Crystal; Symmetry; Functional; Remark; Result
tetragonal Al₂CrO₆; P4₂/mnm, no. 136; r²SCAN; -; net moment 0.00 μB/atom
(111) cubic KNa₂As surface; Fm3̄m, no. 225; r2SCAN+rVV10; may be polar; surface energy 0.56 J/m2
MgZn2O3; Cmc21; HSE06+D3; -; "highest vibration at Γ, without the longitudinal shift, in HSE06 572 cm⁻¹; share of the strongest infrared line in the strength of all, in HSE06 28 %; strength of the strongest infrared line in HSE06 828 km/mol per formula unit; strength per volume of all the infrared lines in HSE06 42.66 km/mol per Å³"
Al2W3(PO4)2S6; P321; r2SCAN+rVV10; -; bulk modulus 61 GPa